| Crystal | Space group | Method | Result |
|---|---|---|---|
| Mg6AuSb2 | P63/mcm | DFT (r2SCAN) | solar absorption efficiency of a flat surface 16 %; −ε1/ε2 at 300 nm 1.77; R at 300 nm 70 %; visible light transmittance of a film 10 nm thick 22 %; reflectance contrast between polarisations at 300 nm 20 points; principal plasma energy ratio ħω_p,mid/ħω_p,max 0.67 |
| Ba-Mg-Al compound Ba2MgAl3 | R-3m, rhombohedral | DFT (r2SCAN) | solar absorption efficiency of a flat surface 38 %; −ε1/ε2 at 633 nm 0.18; R at 633 nm 58 %; visible light transmittance of a film 10 nm thick 25 %; reflectance contrast between polarisations at 633 nm 6 points |
| lithium calcium silicide Li2CaSi3 | P2/c, monoclinic | DFT (r2SCAN) | solar absorption efficiency of a flat surface 53 %; −ε1/ε2 at 250 nm 0.55; R at 250 nm 55 %; visible light transmittance of a film 10 nm thick 25 % |
| ScCo | Pm-3m | DFT (r2SCAN) | solar absorption efficiency of a flat surface 48 %; −ε1/ε2 at 633 nm 0.00; R at 633 nm 49 %; visible light transmittance of a film 10 nm thick 24 %; reflectance contrast between polarisations at 633 nm 1 points; principal plasma energy ratio ħω_p,mid/ħω_p,max 1 |